{"formula": "AlOCl", "sg": "Pmmn", "xc": "BEEF-vdW", "computed band gap [eV]": 5.75}